First-principles data

| Compound | Space group | Functional | Volume [Å³/atom] |
|---|---|---|---|
| SrCa7Mn6Ti2O22 | P1 | r2SCAN+U | 11.5 |
| Ba2Eu2SbAsO | No. 107 | r2SCAN+rVV10 | 29.9 |
| ScRu2Sb | No. 225 | DFT-r2SCAN | 16.0 |
| Y2RhIr4B4 | No. 69 | DFT-r2SCAN | 13.7 |
| Ti3P2S8 | P-3m1 | r2SCAN+rVV10 | 22.6 |
| NbPtZn | Immm | DFT-r2SCAN | 15.3 |
| PoAt2Br6 | C2/c | r2SCAN+rVV10 | 39.2 |
| CsMgBiPo3 | P21/m | r2SCAN+rVV10 | 41.9 |
| Ca5Mg4In | No. 123 | DFT-r2SCAN | 30.6 |
| TlBiBr4 | C2/c | r2SCAN+rVV10 | 37.3 |
| Co2CuAl3 | No. 123 | DFT-r2SCAN | 11.9 |
| Ho2NiGe6 | No. 38 | DFT-r2SCAN | 18.8 |
| Ca3Te2S | P-3m1 | r2SCAN+rVV10 | 28.7 |
| SrAlIrO6 | No. 149 | DFT-r2SCAN | 13.2 |
| Ca4N2ClF | R-3m | DFT-r2SCAN | 17.1 |
| Na2LiPdF6 | P21/c | DFT-r2SCAN | 11.6 |
| Ir4Al | No. 87 | DFT-r2SCAN | 14.1 |
| Ru5Al4Sn | P4/mmm | DFT-r2SCAN | 13.9 |
| C17H15NO5 | P-1 | r2SCAN+rVV10 | 9.0 |
| Zr3Ni12In | No. 123 | DFT-r2SCAN | 12.8 |
| KCoMoS3 | No. 11 | DFT-r2SCAN | 20.7 |
| Ba8RhPd2 | C2/m | r2SCAN+rVV10 | 47.4 |
| Ba3Zn2Sn3 | No. 63 | DFT-r2SCAN | 31.6 |
| Cu2TiF8 | C2/m | DFT-r2SCAN | 11.8 |